Calculated properties

Compound	Symmetry	lab value	Functional	Result
AgAuF4	I4/mcm, tetragonal	-	r²SCAN	crystallographic density D_x 7.17 g/cc; E_hull (compound itself excluded from the hull) -87 meV per atom; E_coh 2.92 eV per atom
CuI	P6_3/mmc, hexagonal	CuI (F-43m): density 5.63 g/cm³ (298 K)	optB86b-vdW	crystallographic density D_x 5.76 g/cc